Calculated properties

Compound, Symmetry, Case, Functional, Remark, Result
Ga6PAs2Sb3, P3m1, using the In6PAs2Sb3 cell parameters, HISS+SOC, doubtful: so small a gap may close between the k-points, calculated energy gap 0.02 eV
Cs2Li4BiSb, Pmm2, -, r2SCAN, doubtful, static dielectric constant 10.8
CoIr3Sb4Se4, R3, -, HSE06, -, average volume per atom 19.3 Å^3/atom
NaN3, R-3m, -, DD-PBE0, -, calculated minimum direct band gap 8.196 eV